{"compound": "otherwise H-covered Si(001)-2×1", "system": "band of the scissor of GeH2 bonded to two Ge (one mode per cell) at the reacting site after the step Ge2H6(g) → Ge2H5* + H* (at the two atoms of one dimer (bare Ge and bare Ge)), 2.4 nm² cell", "method": "r2SCAN+rVV10", "remark": "the product may have lower forms", "harmonic wavenumber [cm-1]": 859, "harmonic wavenumber with D in place of H [cm-1]": 612}
{"compound": "2-atom Bi nanocluster on the hydroxylated α-Al₂O₃(0001) surface carrying 15.3 bridging OH per nm²", "system": "lowest total energy among the structures sampled, no cluster-surface reaction", "method": "PBEsol", "remark": "the same calculation in r2SCAN+rVV10 missed its lab check; the flat form isn't level", "binding energy per atom against isolated adatoms (positive if bound) [eV]": 1.29, "energy to detach one atom as an isolated adatom [eV]": 2.58, "binding energy per atom against free atoms (positive if bound) [eV]": 1.74}